Calculated properties

Task: estimate the HSE06 on r²SCAN geometries result for an O atom (bonded to 1 In, 1 Ga and 1 Zn; 3.51 Å from the defect) at interstitial H (charge +1; as a hydroxyl; nearest metals In at 2.6 Å, In at 2.7 Å, In at 2.8 Å, Ga at 2.8 Å and Zn at 2.9 Å) in amorphous InGaZnO4 (cooled at 270 K/ps) (remark: such values missed their lab check; a learned potential made the glass; includes a lasting rearrangement of the glass).
Answer: oxygen-17 quadrupolar coupling C_Q 4.82 MHz